Calculated properties

1. gas-phase ligand exchange Cu(iPr-amd) + SiH2I2 → CuI + SiH2IN(C(CH3)(NCH(CH3)2))(CH(CH3)2), iPr-amd: N,N'-diisopropylacetamidinate: PBE0-D3(BJ)//ωB97X-D3(BJ) (remark: not checked against measurements) ΔrH(298 K) -110.5 kJ mol⁻¹
2. gas-phase ligand exchange Mo(CH2CHCH2)Cp(CO)2 + SiH3N(CH3)2 → Mo(N(CH3)2)Cp(CO)2 + SiH3CH2CHCH2: ωB97M-V//ωB97X-D3(BJ) (remark: not checked against measurements) ΔrH(298 K) 93.4 kJ mol⁻¹, Gibbs free energy change for the reaction at 100 °C and 1 bar 86.2 kJ mol⁻¹, Gibbs free energy change for the reaction at 200 °C and 1 bar 84.5 kJ mol⁻¹, Gibbs free energy change for the reaction at 300 °C and 1 bar 83.0 kJ mol⁻¹, Gibbs free energy change for the reaction at 400 °C and 1 bar 81.4 kJ mol⁻¹
3. protolytic elimination of HF from MoOF4 + H2O2 to form MoO(OOH)F3 in the gas phase: r²SCAN-D4//ωB97X-D3(BJ) (remark: the same calculation in ωB97M-V missed its lab check on transition metals' reaction enthalpies) ΔrH(298 K) 1.6 kJ mol⁻¹
4. gas-phase protolysis TaH3Cp2 + CH3CH2OH → TaH2(CH3CH2O)Cp2 + H2: ωB97M-V//ωB97X-D3(BJ) (remark: this method missed its lab check on transition metals' reaction enthalpies) ΔrH(298 K) -19.6 kJ mol⁻¹, Gibbs free energy change for the reaction at 100 °C and 1 bar -2.2 kJ mol⁻¹, Gibbs free energy change for the reaction at 200 °C and 1 bar 2.9 kJ mol⁻¹, Gibbs free energy change for the reaction at 300 °C and 1 bar 7.7 kJ mol⁻¹, Gibbs free energy change for the reaction at 400 °C and 1 bar 12.4 kJ mol⁻¹
5. protolytic elimination of HF from GaClF2 + HCl to form GaCl2F in the gas phase: CCSD(T)//ωB97X-D3(BJ) ΔrH(298 K) -31.5 kJ mol⁻¹
6. protolytic elimination of HF from WO(CH3O)F3 + CH3OH to form WO(CH3O)2F2 in the gas phase: ωB97M-V//ωB97X-D3(BJ) (remark: this method missed its lab check on transition metals' reaction enthalpies) ΔrH(298 K) 11.8 kJ mol⁻¹, Gibbs free energy change for the reaction at 100 °C and 1 bar 21.1 kJ mol⁻¹, Gibbs free energy change for the reaction at 200 °C and 1 bar 23.7 kJ mol⁻¹, Gibbs free energy change for the reaction at 300 °C and 1 bar 26.2 kJ mol⁻¹, Gibbs free energy change for the reaction at 400 °C and 1 bar 28.6 kJ mol⁻¹
7. the gas-phase oxidative addition Ir(acac)(cod) + CH3CH2I → Ir(C2H5)(acac)(cod)I, acac: acetylacetonate, cod: 1,5-cyclooctadiene: PW6B95-D3(BJ)//ωB97X-D3(BJ) (remark: the same calculation in ωB97M-V missed its lab check on transition metals' reaction enthalpies) ΔrH(298 K) -46.7 kJ mol⁻¹
8. Hf(CH3O)4 + NH2 → Hf(CH3O)3(HCHO) + NH3 (abstraction, gas phase): ωB97M-V//ωB97X-D3(BJ) (remark: this method missed its lab check on transition metals' reaction enthalpies) ΔrH(298 K) -54.9 kJ mol⁻¹, Gibbs free energy change for the reaction at 100 °C and 1 bar -68.2 kJ mol⁻¹, Gibbs free energy change for the reaction at 200 °C and 1 bar -72.1 kJ mol⁻¹, Gibbs free energy change for the reaction at 300 °C and 1 bar -76.1 kJ mol⁻¹, Gibbs free energy change for the reaction at 400 °C and 1 bar -80.2 kJ mol⁻¹
9. gas-phase ligand exchange Ni(acac)2 + AlI3 → Ni(acac)I + Al(acac)I2, acac: acetylacetonate: r²SCAN-D4//ωB97X-D3(BJ) (remark: not checked against measurements; a ground state's spin is unsure) ΔrH(298 K) -130.6 kJ mol⁻¹
10. Nb(CH3O)5 + OH → Nb(CH3O)4(HCHO) + H2O (abstraction, gas phase): PW6B95-D3(BJ)//ωB97X-D3(BJ) (remark: the same calculation in ωB97M-V missed its lab check on transition metals' reaction enthalpies) ΔrH(298 K) -108.0 kJ mol⁻¹
11. protolytic elimination of HCl from Sn(NH2)3Cl + NH3 to form Sn(NH2)4 in the gas phase: CCSD(T)//ωB97X-D3(BJ) ΔrH(298 K) 87.6 kJ mol⁻¹
12. protolytic elimination of C2H6 from Al(C2H5)3 + PH3 to form Al(C2H5)2(PH2) in the gas phase: ωB97M-V//ωB97X-D3(BJ) ΔrH(298 K) -57.4 kJ mol⁻¹, Gibbs free energy change for the reaction at 100 °C and 1 bar -59.3 kJ mol⁻¹, Gibbs free energy change for the reaction at 200 °C and 1 bar -60.3 kJ mol⁻¹, Gibbs free energy change for the reaction at 300 °C and 1 bar -61.4 kJ mol⁻¹, Gibbs free energy change for the reaction at 400 °C and 1 bar -62.4 kJ mol⁻¹